Simulation summary

Compound, Symmetry, System, Functional, Remark, Minimum swap energy ΔE_swap over pairs of unlike atoms [eV]
Al1 Cu1 Hg2 Se4, I-4, -, r2SCAN+rVV10, -, 0.24
Gd2MoO6, C2/c, -, r2SCAN meta-GGA, -, 2.42
half-Heusler MgCuSb, F-43m, elements: metals, r2SCAN meta-GGA, -, 2.29
half-Heusler ScPdSb, -, elements: metals, r2SCAN meta-GGA, another defect is cheaper, 5.82
L12 ScAl3, Pm-3m, elements: metals, DFT-LDA, -, 3.02
Ca1 O6 Ta2, Pnma, elements: metals, HSE06 hybrid DFT, -, 3.93
Mo9 Ni1 Si6, I-42m, -, r2SCAN meta-GGA, -, -0.42
Ge1 Sc4 Te4, C2/m, -, r2SCAN meta-GGA, -, 1.09
Cu2 S2 Se2 Sn1 Zn1, Fmm2, -, r2SCAN meta-GGA, -, 0.16
La2 Sn1 Te1, I41/amd, -, r2SCAN meta-GGA, -, 0.30
Ge1 Mn1 Ti1, P-62m, elements: metals, r2SCAN meta-GGA, -, 1.31
Fe7 Ni1, Im-3m, -, r2SCAN meta-GGA, -, 0.02
Cd1 Sn1 Te4 Tl2, I-42m, -, r2SCAN+rVV10, -, 0.42
Fe1 Ge1 Mn1, P-3m1, -, r2SCAN meta-GGA, -, 0.33
Co4 Mg9 Y11, Cmmm, -, r2SCAN meta-GGA, -, 0.13
Sc4 Sn1 Te4, C2/m, elements: metals, r2SCAN+rVV10, -, 0.75
Be2 Mg1 Te3, Cc, -, r2SCAN meta-GGA, -, 0.04
Ba1 Cu2 Ga2, C2/c, -, r2SCAN meta-GGA, -, 0.39
O6 Sr1 Ta2, Pnma, -, HSE06 hybrid DFT, -, 5.55
Ge1 Mn1 Na1, P4/nmm, -, r2SCAN meta-GGA, -, 1.91
MgCoSi2, Cmcm, elements: metals, r2SCAN meta-GGA, -, 1.29
luzonite Cu3AsS4, -, -, r2SCAN meta-GGA, -, 1.66
Ga1 Mn1 Ni2, I4/mmm, -, r2SCAN+rVV10, -, 0.73
AgInMo2O8, C2/c, elements: metals, HSE06 hybrid DFT, -, 1.47